Si–O bond cleavage in SiH(OH)2–OSiH3 (hydrogen silsesquioxane cluster model) by HF with H3O⁺ in aqueous solution, reactants plus 3 explicit H2O, preformed etchant complex conc. 1 M, associative mechanism | PBE0-D3(BJ)/SMD//B3LYP-D4 (remark: this method missed its lab check; in ωB97M-V/SMD it lies below a neighboring minimum, so is no barrier from that side) | TS3 free energy vs. free reactants (Si-O bond rupture, 25 °C) 38.1 kJ/mol
aqueous reaction of OH⁻ and N(CH3)4⁺ with Si(NHSiH3)2(OH)-NHSiH3 (a model cluster for Si3N4) that breaks the Si–N bond, reactants plus 3 explicit H2O, preformed etchant complex conc. 1 M, associative mechanism | r2SCAN-D4/SMD//B3LYP-D4 (remark: this method missed its lab check; in ωB97M-V/SMD it lies below a neighboring minimum, so is no barrier from that side) | TS3 free energy vs. free reactants (Si-N bond rupture, 25 °C) 37.9 kJ/mol
the aqueous cleavage of the Si-O bond of Si(OSiH3)2(NH2)-OSiH3 (a cluster model of silicon oxynitride) by acid hydrolysis with H3O⁺, 3 further explicit waters, etchant at 1 mol/L, associative path | r2SCAN-D4/SMD//B3LYP-D4 (remark: this method missed its lab check; in ωB97M-V/SMD it lies below a neighboring minimum, so is no barrier from that side) | ΔG‡ for H transfer via TS3 measured from the separated reactants at 25 °C 9.2 kJ/mol
the aqueous cleavage of the Si-N bond of Si(NHSiH3)(OSiH3)(OH)-NHSiH3 (a cluster model of silicon oxynitride) by HF2⁻, 3 further explicit waters, etchant at 1 mol/L, associative path | r2SCAN-D4/SMD//B3LYP-D4 (remark: this method missed its lab check) | TS3 free energy vs. free reactants (Si-N bond rupture, 25 °C) 3.6 kJ/mol | Gibbs free energy of the product complex relative to the separated reactants at 25 °C -38.5 kJ/mol